Computed values

Formula & Symmetry & System & Theory & Remark & Result & observed \\
\hline
FeB-type titanium monosilicide & #62 & - & LDA & - & density of states within about 0.2 eV of the Fermi level 0.293 states/eV per atom & - \\
(001)-oriented W₂MoSi₆ surface & #21 & 6.6-Å-thick slab & PBE & - & work function 4.26 eV & - \\
Ni₂CuSn & #40 & - & MACE-MPA-0 (machine-learned potential) & without LO-TO splitting & top optical phonon 226 cm⁻¹ & - \\
(010)-oriented Ga₃PAs₂ surface & #44 & 6.0-Å-thick slab & PBE & - & ionization potential 5.18 eV & - \\
TiMoCo6 & P-6m2 & neutral Co vacancy (site 1 of 2), 24-atom cell & r²SCAN+rVV10 & - & density of states within about 0.4 eV of the Fermi level 0.992 states/eV per atom & - \\
(110)-oriented Heusler MnNi₂Sn surface & #225 & 6.3-Å-thick slab & PET-OMat-S (machine-learned potential) & - & surface energy 1.29 J/m² & - \\
ordered PtSe₀.₅S₀.₅Te & - & ultrathin sheet & SevenNet-0 (machine-learned potential) & doubtful: the cell and its end members may not have kept one structure & energy of mixing from PtSeTe and PtSTe as such sheets 4.241 meV/atom & - \\
(0001)-oriented hexagonal tantalum disilicide surface & - & 4.4-Å-thick slab & PBEsol & - & work function 4.43 eV & TaSi2 (P6222): work function = 4.71 eV (298 K) \\